NH/TiN(111) (1 ML, bulk-continuation N sites), Cl atom (in AlCl2; bonded to Al; accepting an H bond from N; one of 2 alike) of the adsorbed product of the step N-H* + AlCl3 → N-AlCl2* + HCl, θ = 1.08 nm⁻² by r²SCAN on r²SCAN+rVV10 geometries (remark: an idealized termination; the product may have lower forms) → Bader charge on Cl in the ground state -0.81 e, final-state Bader charge of Cl, including the core-hole charge -0.03 e, Bader electrons gained by the adsorbate upon core-hole creation (overestimates the charge transfer) 0.27, highest minus lowest initial-state Cl 2p3/2 core-level shift (CLS) among like atoms 0.13 eV
clean Cu(100), Cl atom (bonded to Zr, and to Cu of the surface; one of 4 alike) of intact adsorbed ZrCl4, θ = 0.99 nm⁻² by r²SCAN on r²SCAN+rVV10 geometries → Bader charge on Cl in the ground state -0.64 e, final-state Bader charge of Cl, including the core-hole charge -0.04 e, Bader electrons gained by the adsorbate upon core-hole creation (overestimates the charge transfer) 0.62
clean Ir(111), Cl atom (bonded to W) of intact adsorbed WOCl4, θ = 0.98 nm⁻² by r²SCAN on r²SCAN+rVV10 geometries (remark: partly dissociated, with a bond stretched by over 18%; at best metastable, as a reacted form is lower) → Bader charge on Cl in the ground state -0.48 e
one chlorine atom introduced into the amorphous Ir₄₅Ta₅₅ structure, in one cell, at the highest saddle of the easiest endless path, with nearby atoms Ta 2.35, Ir 2.38, Ta 2.38, Ta 2.39, Ir 2.50, Ta 2.91 Å away by r2SCAN meta-GGA (remark: a learned potential made the glass) → q_Bader(Cl) -0.86 e, estimated chlorine partial volume v_Cl 16.6 Å3, largest single-atom displacement in the host matrix (species: Ta) 0.51 Å
clean W(110), Cl atom (bonded to Ta, and to W of the surface; one of 2 alike) of intact adsorbed TaCl5, θ = 0.88 nm⁻² by r²SCAN on r²SCAN+rVV10 geometries (remark: partly dissociated, with a bond stretched by over 18%; at best metastable, as a reacted form is lower) → Bader charge on Cl in the ground state -0.60 e, final-state Bader charge of Cl, including the core-hole charge -0.06 e, Bader electrons gained by the adsorbate upon core-hole creation (overestimates the charge transfer) 0.69
clean Co(0001), Cl atom (in ClHSi; bonded to Si) of reacted SiH3Cl (split into ClH2Si (on Co) and H (on Co)), θ = 1.19 nm⁻² by r²SCAN on r²SCAN+rVV10 geometries (remark: other products may be lower) → Bader charge on Cl in the ground state -0.74 e, final-state Bader charge of Cl, including the core-hole charge -0.07 e, Bader electrons gained by the adsorbate upon core-hole creation (overestimates the charge transfer) 0.73
OH/H-terminated Ge(100)-(2×1) (one of each per dimer, all OH on the same side of the dimer row), Cl atom (in AlCl2; bonded to Al; one of 2 alike) of the adsorbed product of the step O-H* + AlCl3 → O-AlCl2* + HCl, θ = 0.78 nm⁻² by r²SCAN on r²SCAN+rVV10 geometries (remark: the product may have lower forms) → Bader charge on Cl in the ground state -0.81 e, final-state Bader charge of Cl, including the core-hole charge 0.04 e, Bader electrons gained by the adsorbate upon core-hole creation (overestimates the charge transfer) 0.13, highest minus lowest initial-state Cl 2p3/2 core-level shift (CLS) among like atoms 0.15 eV
bare Si0.5Ge0.5(100), with buckled dimers (p(2×2)), Cl atom (bonded to Zr; one of 2 alike) of intact adsorbed ZrCl4, coverage 0.82 per nm² by r²SCAN on r²SCAN+rVV10 geometries (remark: one random arrangement of the alloy) → Bader charge on Cl in the ground state -0.57 e, final-state Bader charge of Cl, including the core-hole charge 0.06 e, Bader electrons gained by the adsorbate upon core-hole creation (overestimates the charge transfer) 0.43
orthorhombic Mo₂C (Pbcn, orthorhombic), interstitial Cl, lowest-energy site, Cl coordinated by 6 Mo and 3 C, host C pushed off lattice sites by r2SCAN meta-GGA → Cl Bader charge -0.84 e, chlorine atomic volume V from Bader partitioning 13.7 Å3
bare monoclinic-phase HfO₂ (001) substrate, Cl atom (bonded to Ta, and to Hf of the surface; Cl-Ta 2.40 Å, Cl-surface Hf 2.85 Å) of intact adsorbed TaCl5, θ = 0.95 nm⁻² by r²SCAN on r²SCAN+rVV10 geometries (remark: the surface is metastable, as it has a lower form; at best metastable, as a reacted form is lower) → Bader charge on Cl in the ground state -0.58 e, final-state Bader charge of Cl, including the core-hole charge 0.04 e, Bader electrons gained by the adsorbate upon core-hole creation (overestimates the charge transfer) 0.19
α-cristobalite SiO2(101) with 4.9 single silanols per nm², Cl atom (in C6H18Cl2GeSbSi2; bonded to Ge; accepting an H bond from O; one of 2 alike) of the adsorbed product of the step O-GeCl3* + Sb(SiMe3)3 → O-GeCl2(Sb(SiMe3)2)* + SiMe3Cl (earlier: GeCl4 binds at O-H and loses Cl as HCl), coverage 0.61 per nm² by r²SCAN on r²SCAN+rVV10 geometries (remark: the product may have lower forms) → Bader charge on Cl in the ground state -0.56 e
bare diamond(100), with symmetric dimers (2×1), Cl atom (in Cl3Si; bonded to Si; one of 3 alike) of reacted SiCl4 (split into Cl3Si (on C) and Cl (on C)), θ = 0.99 nm⁻² by r²SCAN on r²SCAN+rVV10 geometries (remark: other products may be lower) → Bader charge on Cl in the ground state -0.72 e, final-state Bader charge of Cl, including the core-hole charge 0.00 e, Bader electrons gained by the adsorbate upon core-hole creation (overestimates the charge transfer) 0.21, highest minus lowest initial-state Cl 2p3/2 core-level shift (CLS) among like atoms 0.21 eV